First-principles data

When tungsten vacancy in amorphous WSi₂ (sample mean, one value per site) is calculated with r2SCAN (remark: not checked against measurements; a learned potential made the glass; sites were chosen for an easy hop of the host's atom), the formation energy referenced to bulk W is 1.35 eV.
We ran r2SCAN+rVV10 on RuO4 adsorbed on a full inhibitor layer of CF3COOH (bound by CF3COOH + OH* → C2O2F3* + H2O; 3.4 per nm²) on amorphous SiO₂ with 4.1 OH/nm² (1.45 nm² supercell) (remark: not checked against measurements; one patch of a glass that a learned potential made; the slab has a lower form) and found that its adsorption energy for molecular (undissociated) adsorption, negative if favourable is -0.47 eV.
We ran PBEsol on the [1̄21̄0] step (for a miscut toward (0001)) on the (101̄1) surface of hexagonal Ru (No. 194) (8-fold coordinated Ru atom (cutoff 3.15 Å) on the unreconstructed (202̄3) vicinal surface, monolayer-high steps, 10.8 Å wide terraces with closely spaced top two planes, PBEsol minimum-energy edge termination with 7-fold coordinated Ru as its least coordinated atom) and found that its outward displacement from the bulk position normal to the vicinal surface is -0.11 Å, its mean bond strain with respect to the bulk crystal is -1.4 % and its occupied d-band center relative to the Fermi level is -2.61 eV.
We ran r2SCAN on cleavage through a sheet of Cr on Cu sites in the (111) plane of Cu (Fm-3m) (4.52 Cr per nm² or 1 per 4 primitive cells of the plane, neutral cell, cut between atomic planes 2.06 Å apart) and found that its cleavage stress σ at an opening of 0.25 Å (unrelaxed) is 18.3 GPa, its cleavage stress σ at an opening of 0.45 Å (unrelaxed) is 21.9 GPa, its cleavage stress σ at an opening of 0.5 Å (unrelaxed) is 22.1 GPa, its cleavage stress σ at an opening of 0.65 Å (unrelaxed) is 21.2 GPa, its cleavage stress σ at an opening of 0.9 Å (unrelaxed) is 17.8 GPa and its cleavage stress σ at an opening of 1.4 Å (unrelaxed) is 10.7 GPa.
When the reaction Al(C2H5)* → Al* + C2H5* on Al-terminated γ-TiAl(110) is calculated with RPBE//rev-vdW-DF2, the ETS − EIS, with the adsorbed reactant as initial state is 1.31 eV.
When a SrRuO₃/t-KNbO₃ (P4mm)/SrRuO₃ (001) junction with RuO₂-terminated electrodes at zero bias (short circuit) (17 cation planes thick, ending in KO, cubic perovskite SrRuO3 strained to fit the film, abrupt single-domain model, planes counted from the interface that the polarization points away from) is calculated with r2SCAN+rVV10 (remark: not checked against measurements), the out-of-plane polar cation–anion displacement δz in cation plane 1 is 0.02 Å, the out-of-plane polar cation–anion displacement δz in cation plane 2 is 0.10 Å, the out-of-plane polar cation–anion displacement δz in cation plane 3 is 0.07 Å, the out-of-plane polar cation–anion displacement δz in cation plane 4 is 0.11 Å, the out-of-plane polar cation–anion displacement δz in cation plane 5 is 0.06 Å and the out-of-plane polar cation–anion displacement δz in cation plane 6 is 0.11 Å.
We ran RPBE//rev-vdW-DF2 on AlHCl₂* on Al-terminated θ-CuAl₂(001) (remark: the same calculation in rev-vdW-DF2 missed its lab check) and found that its chemisorption or physisorption energy (negative if bound) is -1.17 eV and its formation energy referenced to solid Al and gas-phase HCl and H₂ is -2.79 eV.
When SiF₃CH₃(a) → SiF₂CH₃(a) + F(a) on the Si-terminated (101̄2) face of NbSi₂ is calculated with optB88-vdW//rev-vdW-DF2 (remark: the same calculation in rev-vdW-DF2 missed its lab check), the ETS − EIS, with the adsorbed reactant as initial state is 0.85 eV and the apparent activation barrier, referenced to the gas-phase reactant is 0.45 eV.